r²SCAN+U shifted to the HSE06 gap predicts that Fe3V2Sb(PO4)6 [R3] has a refractive index at 589 nm (E ⊥ c) of 1.79 and an index of refraction along c at a wavelength of 589 nm of 1.74.

r²SCAN shifted to the HSE06 gap gives PbPdF5 [C2/c] a b-axis refractive index at 589 nm of 1.87, a principal refractive index at 589 nm (axis close to the bc-plane normal) of 1.89 and a n (λ = 589 nm, E at 3° to c) of 2.78.

r²SCAN shifted to the HSE06 gap gives CuCrSnSe4 [Imma] a refractive index n_a at 589 nm of 3.88, a b-axis refractive index at 589 nm of 3.91 and an index of refraction along c at a wavelength of 589 nm of 3.94.

r²SCAN+rVV10 shifted to the HSE06 gap gives C5H13ClN2O [P21] a n (λ = 589 nm, E at 18° to c) of 1.57, a b-axis refractive index at 589 nm of 1.64 and a refractive index at 589 nm for light polarized at 15° to a of 1.66.

r²SCAN+rVV10 shifted to the HSE06 gap gives RbPuGeTe3 [P2_1/m] a n (λ = 589 nm, E at 17° to c) of 2.78, a refractive index at 589 nm for light polarized at 38° to a of 3.13 and a b-axis refractive index at 589 nm of 3.45.

r²SCAN shifted to the HSE06 gap + SOC predicts that MgCdTeSe [R3m] has a refractive index at 589 nm (E ⊥ c) of 2.61 and an index of refraction along c at a wavelength of 589 nm of 2.63.

r²SCAN shifted to the HSE06 gap gives Ca3GaAs3 [Pnma] a refractive index n_a at 589 nm of 3.49, a b-axis refractive index at 589 nm of 3.44 and an index of refraction along c at a wavelength of 589 nm of 3.61.

r²SCAN shifted to the HSE06 gap gives CsK2Mg3H9 [R-3m] a refractive index at 589 nm (E ⊥ c) of 1.79 and an index of refraction along c at a wavelength of 589 nm of 1.80.

r²SCAN+rVV10 shifted to the HSE06 gap predicts that RbAg3Br4 [I-42m] has a refractive index at 589 nm (E ⊥ c) of 2.16 and an index of refraction along c at a wavelength of 589 nm of 1.93.

r²SCAN shifted to the HSE06 gap predicts that Cs2Rb3OsO6 [C2/m] has a n (λ = 589 nm, E at 33° to c) of 1.70, a principal refractive index at 589 nm (42° from b) of 1.90 and a refractive index at 589 nm for light polarized at 50° to a of 2.00.

Experiment gives MgAlBO4 (Pnma) a refractive index of 1.68 (sinhalite, at 589 nm, mean index). r²SCAN shifted to the HSE06 gap gives MgAlBO4 [Pnma] a refractive index n_a at 589 nm of 1.66, a b-axis refractive index at 589 nm of 1.67 and an index of refraction along c at a wavelength of 589 nm of 1.67.

r²SCAN+U shifted to the HSE06 gap predicts that BiMnO4 [P2/c] has a refractive index at 589 nm normal to the ab plane of 2.68, a b-axis refractive index at 589 nm of 3.18 and a refractive index n_a at 589 nm of 3.07.

r²SCAN shifted to the HSE06 gap + SOC gives Pb2CdS3 [Imm2] a refractive index n_a at 589 nm of 4.29, a b-axis refractive index at 589 nm of 4.16 and an index of refraction along c at a wavelength of 589 nm of 4.29.

r²SCAN+rVV10 shifted to the HSE06 gap predicts that C6H15BaO13P3 [P-1] has a refractive index at 589 nm for light polarized at 17° to a of 1.57, a principal refractive index at 589 nm (axis nearly normal to the ab plane) of 1.73 and a principal refractive index at 589 nm (32° from b) of 1.74.

r²SCAN+rVV10 shifted to the HSE06 gap gives C4H6AgN3O5 [Pnma] a refractive index n_a at 589 nm of 1.75, a b-axis refractive index at 589 nm of 1.60 and an index of refraction along c at a wavelength of 589 nm of 1.77.

r²SCAN+U+rVV10 shifted to the HSE06 gap gives KTiCl4 [C2/c] a n (λ = 589 nm, E at 49° to c) of 1.66, a b-axis refractive index at 589 nm of 1.72 and a refractive index at 589 nm for light polarized at 27° to a of 1.72.